DFT results

* Ge at the Rh Σ3 (111)[1-10] symmetric tilt GB (fcc), one solute atom per 0.75 nm²: r²SCAN (remark: this method missed its lab check) segregation energy from a substitutional site in bulk Rh (negative if bound) (most stable site) -0.06 eV
* Cu at the coincidence interface of Rh(111) with TiN(001), substituting on the most compressed Rh site, one solute atom per 1.00 nm², matched at 16:11 surface cells, rotated by 4.3°, TiN strained by 2.4% and -0.8%: r²SCAN (remark: not checked against measurements; an idealized interface, with no sites tried inside the TiN) segregation energy from a substitutional site in bulk Rh (negative if bound) -0.22 eV